Ca2Si2As3P (space group C2, No. 5); r²SCANh; ε_inf 8.73; min. optical phonon freq. (Γ point) 57 cm^-1; highest Γ-point phonon frequency including LO–TO splitting 513 cm^-1
FeZrSbO6 (space group P312, No. 149); HSE06, on the structure from r²SCAN; ε_inf 4.50
CaV3O8 (space group C2/m, No. 12); HSE06, on the structure from r²SCAN+U; ε_inf 4.25
monoclinic Y2MoO6; r²SCAN0; ε_inf 3.92; min. optical phonon freq. (Γ point) 97 cm^-1; highest Γ-point phonon frequency including LO–TO splitting 929 cm^-1
ScInS3 (space group I41/amd); r2SCAN meta-GGA; ε_inf 6.30; min. optical phonon freq. (Γ point) 41 cm^-1; highest Γ-point phonon frequency including LO–TO splitting 386 cm^-1; average polar-mode frequency ⟨ω⟩ 185 cm^-1
KSbS2 (space group C2/c, No. 15); r2SCAN meta-GGA; ε_inf 5.31
Zr3TiSn4O12 (space group Pm, No. 6); HSE06 hybrid DFT; ε_inf 5.25; min. optical phonon freq. (Γ point) 55 cm^-1; highest Γ-point phonon frequency including LO–TO splitting 766 cm^-1
Sr2Ge3O8 (space group P21/c); r²SCAN0; ε_inf 2.72; min. optical phonon freq. (Γ point) 41 cm^-1; highest Γ-point phonon frequency including LO–TO splitting 955 cm^-1
Hf2ON2 (space group P1, No. 1); HSE06 hybrid DFT; ε_inf 6.00; min. optical phonon freq. (Γ point) 97 cm^-1; highest Γ-point phonon frequency including LO–TO splitting 808 cm^-1
BaMgO2 (space group P3121); B3LYP; ε_inf 3.18; min. optical phonon freq. (Γ point) 84 cm^-1; highest Γ-point phonon frequency including LO–TO splitting 651 cm^-1
kesterite Ag2ZnGeS4 (space group I-4, No. 82); HSE06 hybrid DFT; ε_inf 5.77; min. optical phonon freq. (Γ point) 37 cm^-1; highest Γ-point phonon frequency including LO–TO splitting 406 cm^-1
bixbyite Dy2O3; PBE0; ε_inf 3.58; min. optical phonon freq. (Γ point) 84 cm^-1; highest Γ-point phonon frequency including LO–TO splitting 610 cm^-1; vs measured: Dy2O3 (Ia-3): electronic permittivity 3.42 (optical region, evaporated thin film)
MgMnTe2 (space group P-4m2, No. 115); PBEsol+U, on the structure from r²SCAN; ε_inf 6.12
CuV2O6 (space group P-1); HSE06, on the structure from r²SCAN+U; ε_inf 4.53
Gd5Y3O12 (space group I2_12_12_1, No. 24); HSE06, on the structure from r²SCAN; ε_inf 3.62
N-Nb2O5; r²SCANh; ε_inf 4.59; min. optical phonon freq. (Γ point) -103 cm^-1; highest Γ-point phonon frequency including LO–TO splitting 1038 cm^-1
Y2ZrO5 (space group C2/c, No. 15); r2SCAN meta-GGA; ε_inf 4.17; min. optical phonon freq. (Γ point) 54 cm^-1; highest Γ-point phonon frequency including LO–TO splitting 736 cm^-1
Sc2V3O8 (space group C2, No. 5); HSE06, on the structure from r²SCAN; ε_inf 5.27
K3V3O8 (space group P-3m1, No. 164); HSE06, on the structure from r²SCAN+U; ε_inf 3.58
Ra2Ta2O7 (space group Cmcm, No. 63); r²SCANh; ε_inf 4.18
Mg2NiTa2O8 (space group C2/c); HSE06, on the structure from r²SCAN+U; ε_inf 3.90
Bi2Ga4O9 (space group Pbam); HSE06 hybrid DFT; ε_inf 4.02; min. optical phonon freq. (Γ point) -26 cm^-1; highest Γ-point phonon frequency including LO–TO splitting 889 cm^-1
Cd4ZnS5 (space group Cmc2_1, No. 36); r2SCAN meta-GGA; ε_inf 5.42; min. optical phonon freq. (Γ point) 46 cm^-1; highest Γ-point phonon frequency including LO–TO splitting 314 cm^-1; average polar-mode frequency ⟨ω⟩ 236 cm^-1
ilmenite-type MgGeO3; r²SCAN+U; ε_inf 3.38; min. optical phonon freq. (Γ point) 204 cm^-1; highest Γ-point phonon frequency including LO–TO splitting 758 cm^-1; lowest polar transverse optical phonon frequency ωTO 310 cm^-1; birefringence in the static limit 0
Ga2AlTe3 (space group C2/m, No. 12); r2SCAN meta-GGA; ε_inf 7.81
BaDy2S4 (space group I4_1/amd, No. 141); HSE06 hybrid DFT; ε_inf 4.90; min. optical phonon freq. (Γ point) 25 cm^-1; highest Γ-point phonon frequency including LO–TO splitting 310 cm^-1
MgBeSn2P4 (space group I-4); r2SCAN meta-GGA; ε_inf 9.18; min. optical phonon freq. (Γ point) 96 cm^-1; highest Γ-point phonon frequency including LO–TO splitting 532 cm^-1; highest principal value of the static permittivity tensor ε(0) 11.72
Ca3Ga3TaSi2O14 (space group P321, No. 150); r²SCANh; ε_inf 3.16; min. optical phonon freq. (Γ point) 47 cm^-1; highest Γ-point phonon frequency including LO–TO splitting 1052 cm^-1
Y3AlO6 (space group Cmc2_1, No. 36); r²SCAN0; ε_inf 3.38; min. optical phonon freq. (Γ point) 104 cm^-1; highest Γ-point phonon frequency including LO–TO splitting 825 cm^-1
Ca3Mg5Si8O24 (space group P1, No. 1); HSE06 hybrid DFT; ε_inf 2.74; min. optical phonon freq. (Γ point) 82 cm^-1; highest Γ-point phonon frequency including LO–TO splitting 1140 cm^-1
orthorhombic Lu2Mo3O12; HSE06 hybrid DFT; ε_inf 2.71; min. optical phonon freq. (Γ point) 39 cm^-1; highest Γ-point phonon frequency including LO–TO splitting 1021 cm^-1
Ba2In2O5 (space group Ima2, No. 46); HSE06 hybrid DFT; ε_inf 3.85; min. optical phonon freq. (Γ point) 78 cm^-1; highest Γ-point phonon frequency including LO–TO splitting 648 cm^-1